Calculations on the (100) surface of Pt2Ni2Cu5Al (C2) (6.3 Å film) with SevenNet-l3i5 (machine-learned potential) yield a surface energy of 1.47 J/m^2.
With AM05, we obtain for a neutral tin interstitial in SnV₂O₆ (P3̄1m) (27-atom host supercell) a N(E) within ~0.4 eV of EF of 0.498 states/eV per atom and a spin polarization near the Fermi level of 32.40 %.